Calculated properties

At the DD-PBE0 on HSE06 geometries level, the Na–Na complex (Na_Zn–Na_Zn) in ZnO (charge -1, spin 1/2, about Cs symmetry, nucleus: Na with 4 O at 2.14 to 2.27 Å, part of the defect, 2.27 Å from the atom with the most spin) (remark: the isotropic part lacks core polarization) shows a ²³Na isotropic hyperfine coupling constant of -5.41 MHz and an axial component (A∥ − A_iso)/2 of the sodium-23 hyperfine tensor of 4.12 MHz.